Simulation summary

* H2* + Br* → HBr* + H* on Mo(321) (7.2 Br/nm² precoverage), slab cell with a surface area of 1.11 nm²: optB88-vdW//rev-vdW-DF2 (remark: the same calculation in rev-vdW-DF2 missed its lab check on clean surfaces' barriers; the barrier may be too high, as the path starts above the reactants' lowest state; the layer rearranges into a higher form than its reference, and a lower one may exist; only an estimate, as no saddle converged) E_act vs. separately adsorbed reactants 2.66 eV, E_a,rev (from separately adsorbed products) 1.83 eV